Simulation summary

- monoclinic Mg₅S₃Se₂ in Cm, (001) biaxial strain, ε = -1.2%: GGA-PBEsol energy difference ΔE with respect to the unstrained lattice 1.314 meV/atom, mean biaxial stress (tension positive) -0.738 GPa
- monoclinic lithium hydrogen selenide (LiHSe) in Cc, +1.6% uniaxial deformation along [001]: PET-OMat-S (machine-learned potential) energy difference ΔE with respect to the unstrained lattice 0.353 meV/atom, σ (uniaxial, tension positive) 0.379 GPa
- rhombohedral CdInPS in R3m, +1.2% uniaxial deformation along [0001]: GGA-PBEsol energy difference ΔE with respect to the unstrained lattice 0.803 meV/atom, σ (uniaxial, tension positive) 1.080 GPa
- Si in C2/m, +4.5% biaxial strain in the (001) plane: PET-OMAD-S (machine-learned potential) energy difference ΔE with respect to the unstrained lattice 36.04 meV/atom, mean biaxial stress (tension positive) 5.879 GPa
- monoclinic Cs₃KLi₂P₂ in Pm, [001]–[010] shear strain: +3.38%: GGA-PBEsol energy difference ΔE with respect to the unstrained lattice 0.982 meV/atom, τ_shear 0.288 GPa
- monoclinic Ag₂Ga₂S₃Te in C2, +1.5% biaxial (010) strain at constant perpendicular cell length: r²SCAN energy difference ΔE with respect to the unstrained lattice 4.193 meV/atom, mean biaxial stress (tension positive) 1.832 GPa
- HgInPTe in R3m, -1.5% biaxial strain in the (10-10) plane: HSE12s energy difference ΔE with respect to the unstrained lattice 4.286 meV/atom, mean biaxial stress (tension positive) -1.543 GPa
- SrCO3 in R3m, +2% uniaxial strain along [1-100]: MACE-MPA-0 (machine-learned potential) energy difference ΔE with respect to the unstrained lattice 1.686 meV/atom, σ (uniaxial, tension positive) 1.976 GPa
- Pb5S3Se2 in R-3m, -4.5% uniaxial strain along [0001]: optB88-vdW energy difference ΔE with respect to the unstrained lattice 8.989 meV/atom, σ (uniaxial, tension positive) -2.085 GPa
- half-Heusler AuScSn, -2% uniaxial deformation along [001]: r²SCAN energy difference ΔE with respect to the unstrained lattice 2.966 meV/atom, σ (uniaxial, tension positive) -2.106 GPa
- InAl2P3 in P3m1, -0.5% biaxial strain in the (0001) plane: r²SCAN energy difference ΔE with respect to the unstrained lattice 0.600 meV/atom, mean biaxial stress (tension positive) -0.912 GPa
- wurtzite zinc(II) oxide, +2.4% biaxial (101̄0) strain at constant perpendicular cell length: GGA-PBEsol energy difference ΔE with respect to the unstrained lattice 12.87 meV/atom, mean biaxial stress (tension positive) 6.967 GPa